[DFT (r2SCAN)] Eu2Sc2CAs2 (P-6m2, No. 187): net spin moment = 2.00 μ_B/atom
[MACE-MPA-0 (machine-learned potential)] Sc2LuAlO6 (R3, No. 146): bulk modulus K = 179 GPa
[RPBE+D3] Bi2Te2S, ultrathin sheet, +3.6% uniaxial strain along the shortest lattice vector (remark: without LO-TO splitting): highest phonon wavenumber at q = 0 (without LO–TO splitting) = 210 cm-1
[revPBE+D3(BJ)] AlN (P-6m2): total energy per atom referenced to the zinc-blende (B3) structure = 723.3 meV/atom
[DFT-PBE] TaSbO5 (Pmc21, No. 26): calculated E_gap = 0.28 eV
[rev-vdW-DF2] GeBiSb3Te7 (P3m1, No. 156), under biaxial strain of -3.6% in the (0001) plane: strain perpendicular to the (0001) plane = 4.141 %
[MACE-MPA-0 (machine-learned potential)] MnFe2Ni3 (P2/m, No. 10), under biaxial strain of +2% in the (001) plane: volume per atom = 11.9 A^3/atom
[PBE+D3(BJ)] Bi2Te3 (bismuth telluride) (R-3m, No. 166), under biaxial strain of -2% in the (0001) plane: strain perpendicular to the (0001) plane = 2.209 %
[DFT (r2SCAN)] Ba3SrMo4O16 (P1), -0.75% biaxial strain in the (010) plane: distance from strontium to the furthest atom in its first coordination sphere = 2.719 angstrom, strain perpendicular to the (010) plane = 0.706 %
[DFT-PBE] ordered AlP0.75As0.25 (R3m, No. 160) (remark: without LO-TO splitting): highest phonon wavenumber at q = 0 (without LO–TO splitting) = 447 cm-1
[MACE-MPA-0+D3(BJ) (machine-learned potential)] Si2CO2 (I-4m2, No. 119) (remark: doubtful: it relaxed to a cell whose proportions differ from the given one's by over 8%): volume per atom = 11.8 A^3/atom
[DFT-PBE] In2GaPSb2 (Imm2) (remark: without LO-TO splitting): highest phonon wavenumber at q = 0 (without LO–TO splitting) = 288 cm-1